{"compound": "rhombohedral ordered LiCl₀.₇₅Br₀.₂₅", "space_group": "R3̄m, #166", "method": "PET-OMat-S (machine-learned potential)", "remark": "without LO-TO splitting", "maximum zone-center phonon frequency (no LO-TO splitting) [cm^-1]": 382}
{"compound": "TiMoN", "space_group": "I-4m2", "method": "PET-MAD-S 1.6 (machine-learned potential)", "lowest ω_opt(Γ) (< 0 if imaginary) [cm^-1]": 197.4}
{"compound": "MgHgO2", "space_group": "P3m1", "system": "(11-20) surface, 10.1 Å film", "method": "PBEsol", "electron affinity χ [eV]": 5.98}
{"compound": "InSb(110)", "system": "7.0-Å-thick slab", "method": "PBE+D3", "specific surface energy [J m-2]": 0.55}
{"compound": "monoclinic ordered Sn₂.₅Ge₀.₅C₂", "space_group": "Cm, #8", "system": "neutral C-site vacancy (VC) (site 1 of 4), pure-element reservoirs, 30-atom supercell", "method": "r2SCAN", "remark": "doubtful: it includes the strain energy of another functional's geometry", "formation energy [eV]": -2.27}
{"compound": "NbNiSi", "space_group": "F-43m", "method": "LDA", "cell parameter a [Å]": 5.578}
{"compound": "orthorhombic FeTe₂(010)", "system": "15.6-Å-thick slab", "method": "PBEsol", "remark": "doubtful", "D(E_F) [states/eV per atom]": 0.564}
{"compound": "monoclinic Zn₂CdMgS₄", "space_group": "Pm, #6", "system": "neutral Mg antisite on the Zn site (MgZn) (site 1 of 2), 32-atom simulation cell", "method": "PBEsol", "computed maximum gap around the Fermi energy [eV]": 2.053, "computed HOMO-LUMO gap [eV]": 2.053}
{"compound": "monoclinic ordered GaAs₀.₂₅Sb₀.₇₅(010)", "space_group": "Cm, #8", "system": "8.5-Å-thick slab", "method": "PBEsol", "E_vac − E_VBM [eV]": 4.64}
{"compound": "orthorhombic SbSeI", "space_group": "Pnma, #62", "system": "neutral F interstitial (Fᵢ), pure-element reservoirs, 24-atom supercell", "method": "r2SCAN+D3(BJ)", "formation energy [eV]": -1.66}
{"compound": "HfTaSi", "space_group": "Fmmm", "system": "Sn substituting for Ta, 1 in 12", "method": "PBE", "cell parameter a [Å]": 5.158, "length of lattice vector b [Å]": 8.926, "lattice constant c [Å]": 9.089, "mean distance between the dopant and its 15 nearest neighbours [Å]": 3.147, "change in cell volume per atom [%]": 0.870}
{"compound": "trigonal Ga₂NAs(112̄0)", "space_group": "P3m1, #156", "system": "7.1-Å-thick slab", "method": "PBEsol", "E_vac − E_VBM [eV]": 4.98}
{"compound": "rhombohedral Ti₂Zr₂CN₃", "space_group": "R3̄m, #166", "system": "H incorporated on the N sublattice (HN) (next to 3 Ti and 3 Zr), 1 of 12 replaced", "method": "PBEsol", "electronic DOS in a window of about ±0.4 eV centered on the Fermi energy [states/eV per atom]": 0.322}
{"compound": "orthorhombic BN", "space_group": "Fmm2, #42", "system": "freestanding sheet, 5-layer slab", "method": "GLLB-SC", "remark": "doubtful", "effective mass of electrons [m0]": 0.55}
{"compound": "Ca3BN3", "space_group": "P4/mmm", "system": "(110) surface, 12.6 Å film", "method": "LDA", "electron affinity χ [eV]": 2.42}
{"compound": "trigonal ordered In₀.₅Sc₀.₅N(112̄0)", "space_group": "P3m1, #156", "system": "7.1-Å-thick slab", "method": "PBEsol", "specific surface energy [J m-2]": 1.54}